Calculated properties

Compound; Space group; System; Theory; Remark; Result
4H-carborundum; P6_3mc; Co_i, 4H polytype, charge 0, spin 1/2, about Cs symmetry, nucleus: C with 4 Si at 1.84 to 1.97 Å and 1 Co at 2.03 Å, 2.03 Å from the atom with the most spin; r²SCAN on HSE06 geometries; this charge is never the stable one; atomic spin population (Voronoi partitioning) 0.023 electrons
Si (elemental silicon); -; nearest-neighbor Zn_Si–Sb_Si pair, charge 0, spin 1/2, about Cs symmetry, nucleus: Si with 4 Si at 2.36 to 2.37 Å, 3.81 Å from the atom with the most spin, mean of 2 alike; hybrid DFT (HSE06); probably depends on the cell's size; "atomic spin population (Voronoi partitioning) 0.030 electrons; s-orbital spin population in the atom's PAW sphere 0.001 electrons; integrated p spin density inside the atomic PAW sphere 0.013 electrons; d contribution to the site's PAW-sphere spin magnetisation 0.001 electrons"
beta-Si3N4; P63/m; interstitial N, charge +2, spin 1/2, about Cs symmetry, nucleus: Si with 4 N at 1.67 to 1.74 Å, 1.74 Å from the atom with the most spin; DD-PBE0 on HSE06 geometries; -; atomic spin population (Voronoi partitioning) -0.002 electrons
monoclinic hafnium dioxide; P2_1/c; nearest-neighbor Va_O–Va_O pair, charge +1, spin 1/2, on the O site with 4 Hf at a mean 2.20 Å and the O site with 3 Hf at a mean 2.08 Å, about C1 symmetry, nucleus: Hf with 6 O at 2.03 to 2.23 Å, 5.19 Å from the atom with the most spin; PBEsol on HSE06 geometries; -; atomic spin population (Voronoi partitioning) 0.030 electrons
α-quartz silicon dioxide; P3_221; nearest-neighbor F_i–C_O pair, charge 0, spin 1/2, about C1 symmetry, nucleus: F with 1 C at 1.36 Å, part of the defect, 1.36 Å from the atom with the most spin; PBEsol on HSE06 geometries; -; atomic spin population (Voronoi partitioning) 0.118 electrons